Computed values

With DFT-r2SCAN, we obtain for Ir2CuPtAl4 (C222) a lowest q = 0 optical phonon frequency ν_opt (minus sign if imaginary) of 84.33 cm⁻¹. With EAM (force field), we obtain for Pt₂Ta₅Zr (No. 115) a lowest q = 0 optical phonon frequency ν_opt (minus sign if imaginary) of 68.16 cm⁻¹. Calculations on molybdenum monoboride (No. 141) with DFT-r2SCAN yield a lowest q = 0 optical phonon frequency ν_opt (minus sign if imaginary) of 163.4 cm⁻¹. Calculations on SrCaAu2Zn (Imm2) with DFT-HSE06 yield a lowest q = 0 optical phonon frequency ν_opt (minus sign if imaginary) of 54.83 cm⁻¹. With DFT-r2SCAN, we obtain for Li2SnSe3 (Imm2) a lowest q = 0 optical phonon frequency ν_opt (minus sign if imaginary) of 51.13 cm⁻¹. Calculations on Mg₂K₂PSb (No. 99) with DFT-PBEsol yield a lowest q = 0 optical phonon frequency ν_opt (minus sign if imaginary) of 85.00 cm⁻¹. Calculations on Cu₂ScInO₂Te₂ (No. 99) (under 5 GPa) with PET-OMat-S (machine-learned potential) yield a lowest q = 0 optical phonon frequency ν_opt (minus sign if imaginary) of 50.04 cm⁻¹. Calculations on Tl₂BaAs₂ (No. 166) with DFT-PBEsol yield a lowest q = 0 optical phonon frequency ν_opt (minus sign if imaginary) of 35.37 cm⁻¹.